Computed values

| crystal | system | theory | remark | result |
|---|---|---|---|---|
| silicon (111) capped with CH<sub>3</sub>, one group per top silicon atom | one impact of a neutral 25 eV Ar atom, incidence angle 0° from the normal, closest approach of the incident line 1.03 Å to H 2.3 Å up and 1.30 Å to H 2.3 Å up from the top, substrate temperature 0 K, depths taken below the uppermost host atom, with negative values above it | r2SCAN molecular dynamics | one trajectory, not a mean | projectile depth at 41 fs -1.29 Å; projectile depth at 49.2 fs -0.68 Å; projectile depth at 84.9 fs 1.17 Å; projectile depth at 110.8 fs 2.17 Å; projectile depth at 135.3 fs 2.20 Å; projectile depth at 294.5 fs 1.39 Å |
| reconstructed a-Al<sub>2</sub>O<sub>3</sub> surface with F | one impact of a neutral 25 eV Ar atom, incident along the normal, aimed at a point 0.1 Å from the middle of the widest gap between the top atoms, trajectory axis 0.39 Å from Al sitting 1.4 Å below the top and 1.55 Å from O sitting 0.9 Å below the top, slab temperature 0 K, depth below the host's uppermost atom (above it counts as negative) | r2SCAN molecular dynamics | one trajectory, not a mean; a learned potential made the glass | projectile depth at 1.2 fs -2.49 Å; projectile depth at 7.1 fs -1.84 Å; projectile depth at 13 fs -1.19 Å; projectile depth at 19 fs -0.56 Å; projectile depth at 25.2 fs -0.01 Å; projectile depth at 28.2 fs 0.12 Å |
| SiO<sub>2</sub>(101) (α-cristobalite), 4.9 nm⁻² single silanols + 2.5 nm⁻² added HF | one impact of a neutral 50 eV Ar atom, incidence normal to the surface, impact site 0.1 Å from the uppermost Si atom, passing 0.65 Å from F sitting 0.4 Å above the top and 0.10 Å from Si sitting 1.1 Å below the top, target at 0 K, depths relative to the host's topmost atom, positive down | r2SCAN molecular dynamics | one trajectory, not a mean | projectile depth at 26.1 fs -0.44 Å; projectile depth at 35.7 fs 0.01 Å; projectile depth at 63.4 fs -0.01 Å; projectile depth at 105.4 fs -0.67 Å; projectile depth at 153.4 fs -1.92 Å; projectile depth at 186.4 fs -2.87 Å |
| HCl-dosed β-Si<sub>3</sub>N<sub>4</sub>(0001) (5.3 nm⁻² HCl on 6.0 nm⁻² NH<sub>2</sub> and 6.0 nm⁻² NH) | one impact of a neutral 50 eV Ar atom, normal incidence, aimed 0.1 Å from the highest Si atom, on a line passing 1.22 Å from H 4.1 Å above the top and 0.33 Å from H 3.1 Å above the top, slab at 0 K, depth measured below the host's highest atom, negative above it | r2SCAN molecular dynamics | one trajectory, not a mean | projectile depth at 24.3 fs -3.52 Å; projectile depth at 30.1 fs -2.95 Å; projectile depth at 63.2 fs -0.06 Å; projectile depth at 150.1 fs -0.01 Å; projectile depth at 273 fs -3.01 Å; projectile depth at 379.4 fs -5.65 Å |